Within RPBE, a (110)-oriented cubic boron arsenide surface (thickness t = 8.5 Å) is found to have an electron affinity χ of 4.6 eV.